When Ba3SnI2 in C2/m is calculated with r2SCAN+rVV10, the volumetric mass density is 4.74 g/cm³, the formation energy with respect to competing phases is -10 meV atom⁻¹ and the atomization energy per atom is 3.63 eV/atom.

We ran r2SCAN+rVV10 on europium orthosilicate (Eu₂SiO₄) in C2/m and found that its volumetric mass density is 6.88 g/cm³, its formation energy with respect to competing phases is -42 meV atom⁻¹ and its atomization energy per atom is 6.28 eV/atom. When Eu2SiO4 (monoclinic, P21/c) is measured, the density is 6.67 g/cm³ (single crystal, 293 K).

When Gd2O3 in Fddd is calculated with GGA-PBE, the volumetric mass density is 6.87 g/cm³, the formation energy with respect to competing phases is 186 meV atom⁻¹ and the atomization energy per atom is 6.62 eV/atom. As measured, Gd2O3 (Ia-3) has a density of 7.61 g/cm³.

When ErCuAs₂ in P4/nmm is calculated with r²SCAN, the volumetric mass density is 8.67 g/cm³, the formation energy with respect to competing phases is -19 meV atom⁻¹ and the N(E_F) is 0.19 per eV per atom.

When LiYO₂ in Pnma is calculated with GGA-PBEsol, the volumetric mass density is 4.35 g/cm³. In experiments on LiYO2 (phase not stated), the density is 4.12 g/cm³.

We ran r2SCAN+D4 on I-gold monobromide and found that its volumetric mass density is 8.11 g/cm³ and its formation energy with respect to competing phases is 20 meV atom⁻¹. Experimentally, AuBr (phase not stated) has a density of 7.9 g/cm³.

When Mn₂CoSnN in P4/mmm is calculated with r²SCAN, the volumetric mass density is 7.70 g/cm³, the atomization energy per atom is 4.03 eV/atom and the N(E_F) is 0.49 per eV per atom.

We ran r2SCAN+D4 on Si₄(NH₃)NH₄Br₇ in P1 (nonmagnetic calculation) and found that its volumetric mass density is 2.57 g/cm³.